DFT results

r2SCAN+rVV10 predicts that a 2-atom Nb cluster on bare Si(100), with buckled dimers (p(2×2)) (lowest flat-lying form) (remark: may include a change of the surface itself) has a shortest Nb-Nb distance within the cluster of 2.34 Å, a shortest distance to a surface Si atom of 2.61 Å, a net Bader charge on the cluster of 1.55 e, a net Hirshfeld spin moment on the cluster of 0.0 μB and an adhesion energy against the free cluster frozen in this shape (positive if bound) of 8.54 eV.
r2SCAN+rVV10 gives a 4-atom Nb cluster on a free monolayer of MoS2, with one top S in 16 missing (lowest flat-lying form) (remark: the flat form isn't level) a shortest Nb-Nb distance within the cluster of 2.52 Å, a shortest distance to a surface S atom of 2.36 Å, a net Bader charge on the cluster of 2.42 e, a net Hirshfeld spin moment on the cluster of 1.4 μB and an adhesion energy against the free cluster frozen in this shape (positive if bound) of 9.40 eV.
r2SCAN+rVV10 gives a 6-atom Nb cluster on bare TiC(100) (lowest flat-lying form) a shortest Nb-Nb distance within the cluster of 2.38 Å, a shortest distance to a surface C atom of 2.03 Å, a net Bader charge on the cluster of 1.79 e, a net Hirshfeld spin moment on the cluster of 0.8 μB and an adhesion energy against the free cluster frozen in this shape (positive if bound) of 17.77 eV.
r2SCAN+rVV10 gives Nb ad-cluster of 2 atoms on Mo(110) (energetically preferred flat adsorption geometry) a shortest Nb-Nb distance within the cluster of 2.61 Å, a shortest distance to a surface Mo atom of 2.50 Å, a net Bader charge on the cluster of 0.47 e, a net Hirshfeld spin moment on the cluster of 0.0 μB and an adhesion energy against the free cluster frozen in this shape (positive if bound) of 10.30 eV.